{"formula": "Zn2PI", "sg": "R3m", "case": "(11-20) surface, 4.0 Å film", "xc": "PBE", "remark": "doubtful: it includes the strain energy of another functional's geometry", "surface energy σ [J/m²]": 0.19}
{"formula": "B4 Ru1 Zn1(110)", "sg": "No. 25", "case": "7.3 Å film", "xc": "PBE", "surface energy σ [J/m²]": 0.85}
{"formula": "tetragonal zirconium oxide sulfide(101)", "case": "9.3 Å film", "xc": "revPBE", "remark": "doubtful: it includes the strain energy of another functional's geometry", "surface energy σ [J/m²]": 1.06}
{"formula": "ordered Sn0.125Si0.375Ge0.5", "sg": "No. 160", "case": "neutral V_Ge (site 2 of 4), 32-atom cell", "xc": "PBE", "remark": "doubtful", "electronic density of states near the Fermi level (within about 0.4 eV) [states/eV per atom]": 0.184}
{"formula": "Ca1 Cu1 O2", "sg": "No. 123", "case": "In_Cu, 1 in 8", "xc": "PBEsol", "energy of substitution [eV]": -0.37}
{"formula": "Ag1 Cd1 Sb1(110)", "sg": "No. 216", "case": "4.6 Å film", "xc": "PBE", "E_vac − EF [eV]": 3.96}
{"formula": "Ta3Ge2Si4", "sg": "C2", "xc": "PET-OMat-S (machine-learned potential)", "E_f [eV atom⁻¹]": -0.37}
{"formula": "ordered MgS0.5Se0.5", "sg": "No. 160", "xc": "PBE", "calculated smallest direct gap [eV]": 2.594}
{"formula": "neodymium monosulfide (NdS)", "sg": "No. 225", "case": "neutral V_Nd, 32-atom cell", "xc": "r²SCAN", "electronic density of states near the Fermi level (within about 0.4 eV) [states/eV per atom]": 1.063, "spin polarization near the Fermi level [%]": 75.76, "M_tot per cell [μ_B]": 52.29, "maximum local spin moment [μ_B]": 3.332}
{"formula": "Br1 C2 I1 Y2", "sg": "No. 8", "case": "2D sheet, 1 layer", "xc": "LDA", "remark": "doubtful: it includes the strain energy of another functional's geometry", "E_f [eV atom⁻¹]": -1.19}
{"formula": "LiHg3", "sg": "P63/mmc", "case": "(0001) surface, 4.7 Å film", "xc": "rev-vdW-DF2", "remark": "doubtful: it includes the strain energy of another functional's geometry", "surface energy σ [J/m²]": 0.43}
{"formula": "Ni6CuAgAl8", "sg": "Cmmm", "xc": "MACE-MPA-0 (machine-learned potential)", "cell volume per atom [Å³ per atom]": 12.7}
{"formula": "S3 Sn1 Te1 Ti1", "sg": "No. 156", "case": "neutral Te_i, 24-atom cell, from the pure elements", "xc": "LDA", "remark": "doubtful: it includes the strain energy of another functional's geometry", "ΔEf [eV]": 2.11}
{"formula": "K2 Nb1 O6 Ta1", "sg": "No. 225", "xc": "PBE", "ε∞ (isotropic average)": 5.966, "long-wavelength refractive index n∞ averaged over polarisation directions": 2.442, "signed birefringence (nε − nω)": 0.000, "experimental value": "KTa0.5Nb0.5O3 (alloy): refractive index 2.275 (film, at 488 nm)"}
{"formula": "CaGe2O5", "sg": "P-1", "xc": "r²SCAN", "calculated band gap [eV]": 3.36}
{"formula": "Sn2GeSi5", "sg": "Pm", "xc": "PW91", "calculated E_gap (HOMO-LUMO) [eV]": 0.000}